DFT results

Within SOGGA, Ti6MoAlC4 [P-6m2, hexagonal] is found to have a cell volume per atom of 12 Å³/atom. Zr3V3N4 [R32] was studied in r²SCAN (remark: doubtful), where its intrinsic resistivity at 300 K equals 144 micro-ohm cm. Within evGW0@r2SCAN, Ruddlesden-Popper Ba2SnO4 [I4/mmm] (+3% uniaxial strain along [100]) is found to have a calculated VBM–CBM gap of 4.7 eV. Within r²SCAN, hexagonal close-packed titanium (+4.5% shear strain between [11-20] and [1-100]) is found to have a lowest zone-centre optic mode frequency (negative when imaginary) of 142.8 cm⁻¹. Within HSE06, Sr6Ca2N4Se [R3m, rhombohedral] is found to have a calculated VBM–CBM gap of 0.7 eV. Within SevenNet-0 (machine-learned potential), Nb4NiRu [P2/m, monoclinic] (remark: doubtful: it relaxed to a cell whose proportions differ from the given one's by over 8%) is found to have an ω_max(Γ) of the simulation cell of 201.2 cm⁻¹. RbKLi2Se2 [P4mm, tetragonal] (-3% biaxial strain in the (110) plane) was studied in r²SCAN, where its cell parameter a equals 4.517 angstrom, its unit cell dimension c equals 7.181 angstrom, its theoretical density equals 3.362 g cm⁻³, its mean nearest-neighbour distance equals 2.852 angstrom, its smallest first-neighbour distance of rubidium equals 3.329 angstrom and its maximum first-shell Rb–neighbour separation r_max equals 3.461 angstrom. GaSbO4 [C2/m] was studied in SevenNet-l3i5 (machine-learned potential), where its cell volume per atom equals 13 Å³/atom. Within PET-MAD-S 1.6 (machine-learned potential), In2GaAsSb2 [I-4m2] is found to have an elastic tensor component C44 of 33.24 GPa, a Poisson's ratio (Voigt–Reuss–Hill average) of 0.283, a HV (empirical estimate) of 3.676 GPa, a longitudinal wave velocity of the polycrystalline aggregate of 3.802 km s⁻¹, a S-wave velocity of the polycrystalline material of 2.091 km s⁻¹ and a Debye characteristic temperature from elastic data of 221.6 K. PbSnSe2 [P4/mmm, tetragonal] was studied in PBEsol, where its lowest zone-centre optic mode frequency (negative when imaginary) equals -28.87 cm⁻¹. Within HSE06, full-Heusler Ba2AuSb (remark: without LO-TO splitting) is found to have an ω_max(Γ) of 95 cm⁻¹. Within PBEsol, Sc3InAlN5 [R3m] is found to have a reciprocal of the direction-averaged inverse hole effective mass of 0.638 m₀, an isotropic shear modulus μ (Hill approximation) of 131.0 GPa, a Hill Young's modulus EH of 326.1 GPa, an elastic tensor component C11 of 413.4 GPa and an elastic tensor component C12 of 128.5 GPa.